When rhombohedral Al2GaInSe6 (R3, No. 146) is calculated with PBE (remark: doubtful: it includes the strain energy of another functional's geometry), the heat of formation is -0.58 eV/atom.